First-principles data

Within r2SCAN, Ni5Au in P4/mmm is found to have a lowest optical phonon frequency at Γ (imaginary shown as negative) of 74.51 cm⁻¹. Within HSE06, full-Heusler VRu2Si (at 5 GPa) (remark: not the ground state) is found to have a lowest optical phonon frequency at Γ (imaginary shown as negative) of 251.1 cm⁻¹. Ga1 Li1 S1 Se1 in I212121 (-0.75% equibiaxial strain in (001)) was studied in r2SCAN, where its lowest optical phonon frequency at Γ (imaginary shown as negative) equals 90.13 cm⁻¹, its mean high-frequency relative permittivity equals 4.985 and its long-wavelength index of refraction (isotropic average) equals 2.233. Within SevenNet-0 (machine-learned potential), InGa2AlAs4 in I-42m is found to have a lowest optical phonon frequency at Γ (imaginary shown as negative) of 76.43 cm⁻¹. Within PBEsol, As3 In6 N1 P2 in P3m1 (-2% equibiaxial strain in (0001)) is found to have a lowest optical phonon frequency at Γ (imaginary shown as negative) of 26.75 cm⁻¹. MgRh6Si4 in P-6m2 was studied in PBEsol, where its lowest optical phonon frequency at Γ (imaginary shown as negative) equals 113.8 cm⁻¹, its phonon contribution to the basal-plane electrical resistivity at 300 K equals 25.17 μΩ·cm, its phonon contribution to the c-axis resistivity at 300 K equals 20.74 μΩ·cm, its electron-phonon mass enhancement parameter λ equals 0.238 and its mean free path of electrons at 300 K equals 8.934 nm. Within PET-OMAD-S (machine-learned potential), Al1 Ga2 Ge2 Ir1 Sc3 in Amm2 is found to have a lowest optical phonon frequency at Γ (imaginary shown as negative) of 111.0 cm⁻¹. Within HISS, Mn1 Nb1 Ta1 in Imma (remark: doubtful: the cell isn't fully relaxed) is found to have a lowest optical phonon frequency at Γ (imaginary shown as negative) of 100.0 cm⁻¹. LaScNi2Sn2 in P-3m1 (at 2 GPa) was studied in HISS, where its lowest optical phonon frequency at Γ (imaginary shown as negative) equals 97.90 cm⁻¹. Al1 Cl2 In1 O2 in Pmm2 was studied in HSE06+D3, where its lowest optical phonon frequency at Γ (imaginary shown as negative) equals 76.77 cm⁻¹. Within r²SCAN+D3(BJ), niobium disulphide in R-3m (at 1 GPa) is found to have a lowest optical phonon frequency at Γ (imaginary shown as negative) of 226.0 cm⁻¹. Within PBEsol, In2 Ti1 Zn1 in P4/mmm (remark: doubtful: differences from other cells or methods may come from unequal k-meshes, smearings or other settings) is found to have a lowest optical phonon frequency at Γ (imaginary shown as negative) of 98.75 cm⁻¹.